PBE+D3(BJ) gives Bi_S (site 2 of 2) in Mo2S2SeTe (P3m1) (1 in 8) a calculated gap between filled and empty levels of 0.000 eV.
In experiments on InAs (F-43m), the formation enthalpy is -58.6 kJ/mol (298 K). MACE-MPA-0 (machine-learned potential) gives indium arsenide (Pa-3) a formation energy of -0.14 eV/atom.
vdW-DF gives the wurtzite copper(I) chloride (10-10) surface (13.2 Å film) an ionization potential of 5.53 eV.
Measurements on CuI (F-43m) find an electron affinity of 3 eV. PBE+D3(BJ) predicts that a nanosheet of anti-litharge copper(I) iodide (3 layers) has an electron affinity of 2.93 eV.
BLYP predicts that Al_Zn (site 1 of 2) in Zn2HfSnO6 (R3) (1 in 8) (remark: doubtful: it includes the strain energy of another functional's geometry) has a substitution energy of -2.41 eV.
PW91 predicts that PtNiGe2 (Pmc21) has a density of states within about 0.2 eV of the Fermi level of 0.278 states/eV per atom.
PBE+D4 predicts that neutral Ga_Al in GaAlNAs (P3m1) (36-atom cell) (remark: doubtful) has a density of states within about 0.4 eV of the Fermi level of 0.119 states/eV per atom.
PBE+D3(BJ) gives a nanosheet of WMoS4 (Pmma) (2 layers) a cleavage energy of 0.56 J/m2.
In the lab, TiO2 (phase not stated) shows an electron affinity of 3.9 eV. PBEsol gives the (010) surface of baddeleyite-type TiO2 (P21/c) (7.3 Å film) an electron affinity of 3.84 eV.
LDA gives the Tl2PbSnTe4 (100) surface (C2/m) (7.4 Å film) (remark: doubtful: it includes the strain energy of another functional's geometry) a surface energy of 0.44 J/m2.
PBE gives a (001) film of HfC (about 12 Å thick) a work function of 4.27 eV.
PBE predicts that neutral P_As (next to 2 Al and 2 In) in In2AlPAs2 (Cm) (36-atom cell, from the pure elements) has a formation energy of -0.06 eV.
PBEsol predicts that TaNb2W3C5 (Cm) has a volume of 11.5 Å³/atom.
HSE06 predicts that the lonsdaleite germanium (11-20) surface (6.1 Å film, hydrogen-capped) has an ionization potential of 5.40 eV.
SevenNet-l3i5 (machine-learned potential) gives neutral V_Se in a sheet of germanium diselenide (36-atom cell, Ge-rich) a formation energy of -0.19 eV.
PBEsol predicts that Ba2ZrTiO6 (Fm-3m) has a mean electronic relative permittivity of 5.685, a long-wavelength refractive index (mean over directions) of 2.384 and a birefringence (extraordinary less ordinary index) of 0.000.